Formula & Symmetry & Case & Method & Remark & Stabilisation energy of the self-trapped state [eV] \\
\hline
copper phosphide (CuP$_{10}$) & P-1, #2 & electron self-trapping & r2SCAN+rVV10 & no self-trapped carrier was found & 0.00 \\
marcasite-type RuSb$_2$ & - & electron self-trapping & DFT (r2SCAN) & no self-trapped carrier was found & 0.00 \\